compound & space group & case & method & remark & result \\
\hline
hydroxylated monoclinic HfO2(-111), with 2.3 terminal OH and 2.3 bridging OH per nm² & - & surface O atom (bonded to Hf, and to Hf of the adsorbate; 0.3 Å above the adsorbate-free surface's top heavy atom) beside the adsorbed product of the step O-H* + O-Hf(C5H5)(NMe2)2* → (O)2Hf(C5H5)(NMe2)* + HNMe2 (earlier: HfCp(NMe2)3 binds at O-H and loses NMe2 as HNMe2), coverage 0.76 per nm² & r2SCAN on r2SCAN+rVV10 geometries & the product may have lower forms & ground-state QTAIM charge of O -1.21 e; net Bader charge of the core-ionized oxygen atom, core-hole charge included -0.73 e \\
amorphous In-Ga-Zn oxide (In:Ga:Zn = 5:1:6) & - & Zn atom (with a share of the trapped electrons; neighbours O at 1.93, 2.00 and 2.07 Å; nearest metal In at 2.54 Å; 1.54 Å from the defect) at an O vacancy (charge 0; the missing O was bonded to 1 In and 3 Zn; nearest metals In at 1.5 Å, Zn at 1.5 Å, Zn at 2.4 Å, Zn at 2.9 Å and In at 3.5 Å) & LAK ΔSCF on r2SCAN geometries & not checked against measurements; a learned potential made the glass; it may ionize in a larger cell & Zn 2p binding energy relative to the average for zinc in the defect-free film -0.28 eV \\
GaN:Se (P63mc, [Se] = 1.2×10²¹ cm⁻³, 2.78% of N sites) & - & neutral dopants arranged periodically, fixed undoped r2SCAN cell, without spin-orbit interaction & HSE06 on r2SCAN geometries & not checked against measurements & dopant scattering strength for electrons 1.21 eV from the band edge at scattering vector 0.61 Å⁻¹, as rms matrix element times cell volume 66 eV Å³ \\
antipolar o-Hf₀.₅Zr₀.₅O₂ (Pbca) containing 12.5% Al and 6.25% Ge on a cation basis plus compensating V_O on 3.12% of the O sublattice & - & stress-free, Hf₁₃Zr₁₃Al₄Ge₂O₆₂ SQS supercell, one configuration & LDA & not checked against measurements & calculated band gap Eg (counting any defect levels) 3.50 eV \\
reaction Rh(cod)Cp(g) + 29 N2O(g) → Rh(s) + 13 CO2(g) + 11/2 H2(g) + 29 N2(g) + 3 H2O(g) & - & cod: 1,5-cyclooctadiene & rev-vdW-DF2 & this method missed its lab check, putting depositions too far uphill & electronic energy change of the reaction, ΔE -66.50 eV; Gibbs free energy of reaction at 200 °C and 1 bar partial pressure of each gas -83.02 eV; Gibbs free energy of reaction at 300 °C and 1 bar partial pressure of each gas -85.99 eV; Gibbs free energy of reaction at 400 °C and 1 bar partial pressure of each gas -89.02 eV \\
4H-SiC & P63mc & interstitial H, net spin 0 μB at charge +1 and 1 μB at charge 0 & HSE06 & one charge is never the lowest (negative U); one vibration describes it poorly; such barriers missed their lab check, and real ones can be far lower & classical activation energy for hole capture at charge 0, from the CC diagram 0.03 eV \\
Cl-covered Mo(110) at a coverage of 4.8 Cl atoms/nm², starting from the clean surface & - & reaction HCl(g) → Cl(surface) + 1/2 H2(g), 0.84 nm^2 surface supercell & RPBE//r2SCAN+rVV10 & r2SCAN+rVV10 missed its lab check & ΔEr averaged over coverage from 0 to this value -1.61 eV \\
gas-phase reaction SeH(nPr) → SeH + nPr & - & - & a collision-limit estimate on CCSD(T)//PBE0-D3(BJ) & not checked against measurements & log10 of the upper-bound first-order rate constant (s⁻¹) in the high-pressure limit at 200 °C -11.1; log10 of the upper-bound first-order rate constant (s⁻¹) in the high-pressure limit at 300 °C -6.0; log10 of the upper-bound first-order rate constant (s⁻¹) in the high-pressure limit at 400 °C -2.5 \\